{"compound": "B2 TiRe", "method": "r²SCAN", "electron-phonon coupling parameter": 0.391, "electron MFP at 300 K [nm]": 10.35}
{"compound": "LaLuCu2O4", "space_group": "P-3m1", "method": "AM05", "effective mass of electrons [mₑ]": 0.71}
{"compound": "K2UO4", "space_group": "I4/mmm", "method": "r²SCAN", "lowest zone-centre optic mode frequency (negative when imaginary) [1/cm]": 99.66, "ε∞ (isotropic average)": 3.562, "n_avg (long-wavelength limit, mean over directions)": 1.887, "birefringence n∥ − n⊥ relative to the optic axis": -0.245}
{"compound": "GaAl5N6", "space_group": "P3m1", "system": "-1% uniaxial strain along [0001]", "method": "PBEsol", "remark": "without LO-TO splitting", "maximum zone-center phonon frequency (no LO-TO splitting) [1/cm]": 860}
{"compound": "Ta3NbNi2", "space_group": "Fmm2", "method": "HSE06", "electronic DOS in a window of about ±0.2 eV centered on the Fermi energy [states/eV per atom]": 0.760}
{"compound": "CsRbCaThSe4", "space_group": "P2/m", "method": "PBEsol", "effective mass of electrons [mₑ]": 0.63}
{"compound": "RbAuSeS", "space_group": "Pmc2_1", "method": "r²SCAN", "E_f [eV/atom]": -0.72}
{"compound": "In2Al4Se3S3", "space_group": "Cm", "method": "rVV10", "volume [Å³ per atom]": 25.7}
{"compound": "Bi8Te9S3", "space_group": "Pm", "method": "vdW-DF2", "E_f [eV/atom]": -0.23}
{"compound": "CsRbNaAlH6", "space_group": "F-43m", "system": "+1% biaxial strain in the (001) plane", "method": "PBEsol", "remark": "without LO-TO splitting", "maximum zone-center phonon frequency (no LO-TO splitting) [1/cm]": 1433}
{"compound": "SnGe4C", "space_group": "I-4m2", "system": "at 3 GPa", "method": "PET-OMat-S (machine-learned potential)", "volume [Å³ per atom]": 20.4}
{"compound": "Sc2MoSi5", "space_group": "I4mm", "method": "PBEsol+DMFT", "calculated VBM–CBM gap [eV]": 0.00}
{"compound": "ScAl2Si", "space_group": "I-4m2", "method": "PBEsol", "direction-averaged resistivity scaling figure of merit (ρ0λ) [10⁻¹⁶ Ω m²]": 14.09, "basal-plane resistivity scaling figure of merit (ρ0λ) [10⁻¹⁶ Ω m²]": 13.87, "ρλ along the c-axis [10⁻¹⁶ Ω m²]": 14.55, "polycrystalline Poisson's ratio ν (Hill average)": 0.183, "longitudinal sound velocity vl (polycrystalline) [km/s]": 7.868, "polycrystalline shear wave velocity [km/s]": 4.902}
{"compound": "Cd4HgSeTe4", "space_group": "I-4", "method": "mBJ", "effective mass of electrons [mₑ]": 0.12}
{"compound": "Pb4SiGe3", "space_group": "P3m1", "method": "r²SCAN", "volume [Å³ per atom]": 31.3}
{"compound": "Ta3Mn3Ir3Al2Tl", "space_group": "Imm2", "method": "optB88-vdW", "calculated minimum direct band gap [eV]": 0.261}